DFT results

Within DFT (PBEsol), NiPd2CoFe4 in I4/mmm is found to have a bulk modulus B of 207 GPa.